When SrPd4O8 (R-3m) (on the lattice of SrNi4O8) is calculated with DFT (r2SCAN) (remark: doubtful: the cells may be in different spin or electronic states, so their differences needn't come from the stated change), the N(E) within ~0.4 eV of EF is 0.704 states/eV per atom.
When Ca3Mg (Cmcm) is calculated with r2SCAN+rVV10, the N(E) within ~0.2 eV of EF is 1.072 states/eV per atom.
When monoclinic BaZrTi₂O₇ (C2) is calculated with MACE-MPA-0+D3(BJ) (machine-learned potential), the incompressibility is 94 GPa.
We ran rSCAN on orthorhombic CsPbBr₃ (uniaxially strained by -2.4% along [010], zero transverse strain) and found that its calculated band gap is 3.36 eV.
When trigonal Cd₂ZnS₂Se (P3m1) (under 1.5 GPa) is calculated with DFT (r2SCAN), the CBM effective mass is 0.14 m_e.
When orthorhombic La₃NbO₇ (Pnma) (under biaxial strain of +2.4% in the (100) plane) is calculated with optPBE-vdW (remark: doubtful), the CBM effective mass is 1.54 m_e.
When tetragonal FeRuPt₄Ni₄ (P4mm) is calculated with DFT-PBEsol, the unit-cell edge length a is 2.676 Å, the c-axis length is 17.81 Å, the density ρ is 15.26 g/cc, the average nearest-neighbor distance is 2.572 Å, the shortest Ru nearest-neighbour distance is 2.676 Å and the largest Ru–ligand distance in the first coordination shell is 2.689 Å.
We ran vdW-DF-cx on trigonal Hf₂TiW₃C₂ (P3m1) and found that its N(E) within ~0.2 eV of EF is 0.948 states/eV per atom.
When NaInGa4Se8 (P-42m) is calculated with PET-OMAD-S (machine-learned potential), the cell volume per atom is 26.8 Å³/atom.
We ran hybrid DFT (HSE06) on tetragonal LiLuO₂ (I4₁/amd) (under biaxial strain of -0.75% in the (110) plane) and found that its calculated band gap is 5.81 eV.
We ran GFN1-xTB (tight binding) on rhombohedral Pb₃MgSe₄ (R3̄m) ([11̄00] axis strained uniaxially by +1.5%) and found that its cell volume per atom is 24.6 Å³/atom.
When Sr3Y2MoO9 (P-3m1) is calculated with DFT-PBEsol, the formation energy is -2.92 eV/atom.
When orthorhombic CoPtNi₂Si₄ (Pmm2) is calculated with PET-OMat-S (machine-learned potential), the incompressibility is 181 GPa.
We ran SCAN on tetragonal Rh₂AgGe (P4/mmm) (ordering with P4/mmm symmetry, 67% of pairs unlike) and found that its N(E) within ~0.4 eV of EF is 0.680 states/eV per atom.
When orthorhombic Pt₃Hg₅ (Cmmm) is calculated with DFT (LDA), the N(E) within ~0.2 eV of EF is 0.294 states/eV per atom.
We ran PET-OMAD-S (machine-learned potential) on tetragonal LaAg₆Si₂ (P4/mmm) and found that its incompressibility is 100 GPa.
When trigonal Sr₃Al₃Si₂SbO₁₄ (P321) is calculated with mBJ, the CBM effective mass is 0.73 m_e.
We ran DFT-PBEsol on cubic Ba₂MgUO₆ (Fm3̄m) and found that its lowest optical-branch frequency at the BZ center (negative for an imaginary mode) is -69.31 1/cm, its average ε∞ is 4.422, its orientationally averaged refractive index in the long-wavelength limit is 2.103 and its birefringence (ne − no) is 0.000.
We ran DFT (r2SCAN) on ZrPt6Cu (P4/mmm) (at 4 GPa) and found that its N(E) within ~0.2 eV of EF is 0.818 states/eV per atom.
We ran hybrid DFT (HSE06) on tetragonal CsKAl₂Pb₂ (P4mm) (remark: doubtful: the k-mesh, or the interpolation on it, may be too coarse) and found that its N(E) within ~0.2 eV of EF is 0.093 states/eV per atom.
We ran MACE-MPA-0 (machine-learned potential) on trigonal TiNi₂Si₆ (P3̄m1) (remark: without LO-TO splitting) and found that its highest Γ-point phonon frequency is 356 1/cm.
We ran PBEsol+U on trigonal NaLiCuF₆ (P3̄1c) and found that its magnetic moment per atom is 0.11 Bohr magnetons per atom.
We ran hybrid DFT (HSE06) on monoclinic Ir₂NiCu₂Al₅ (Cm) (ε_biax = +3% in the (010) plane, all other strains zero) and found that its calculated band gap is 0.00 eV.
We ran hybrid DFT (HSE06) on monoclinic Ge₈Bi₂AsP₃ (Pm) (fixed Sn₈Bi₂AsP₃ cell) and found that its calculated band gap is 0.00 eV.
When trigonal Ca₂PbCl₆ (P3̄1m) is calculated with HSE06+D3, the calculated minimum direct band gap is 5.099 eV.
When Na2Sc2SbCl5 (I4/mmm) (at 1 GPa) is calculated with r2SCAN+D3(BJ), the cell volume per atom is 24.5 Å³/atom.
When Sc2OsAu (P4/mmm) is calculated with PET-OMat-S (machine-learned potential) (remark: without LO-TO splitting), the highest Γ-point phonon frequency is 297 1/cm.
We ran TM on rhombohedral LaInS₂ (R3̄m) (under 1 GPa) and found that its CBM effective mass is 1.04 m_e.
We ran DFT-PBEsol on cubic Pb₂SnTiO₆ (Fm3̄m) and found that its calculated minimum direct band gap is 2.569 eV.
We ran DFT (LDA) on Sn2H7N3O2 (P-1) and found that its CBM effective mass is 1.10 m_e.
We ran rev-vdW-DF2 on monoclinic Y₆As₂SbBi₃ (C2/m) (remark: doubtful: it includes the strain energy of another functional's geometry) and found that its formation energy is -1.18 eV/atom.
When Tl2MnFCl3 (Immm) is calculated with DFT (r2SCAN) (remark: not the ground state), the formation energy is -1.65 eV/atom.